First-principles data

MnFe<sub>3</sub>PtPd, (110) thin film, about 8 Å thick (on the ordered crystal's own axes), with Cr for the outermost Mn / PBEsol (remark: doubtful) / density of states within about 0.2 eV of the Fermi energy: 0.951 states/eV per atom / spin polarization P close to the Fermi level: -37.53 % / highest spin magnetic moment among all atomic sites: 2.906 μB
Ho2SbO2 (I4/mmm) / PBEsol+U / density of states within about 0.2 eV of the Fermi energy: 0.128 states/eV per atom / spin polarization P close to the Fermi level: -0.11 % / highest spin magnetic moment among all atomic sites: 3.944 μB
Ti<sub>4</sub>AuAsN<sub>2</sub> (P-6m2), (11-20) surface plane, 7.7 Å film / r2SCAN / density of states within about 0.2 eV of the Fermi energy: 0.508 states/eV per atom
Sc<sub>5</sub>NO<sub>5</sub> (C2/m), (100) surface plane, 4.7 Å film / r2SCAN / density of states within about 0.2 eV of the Fermi energy: 0.474 states/eV per atom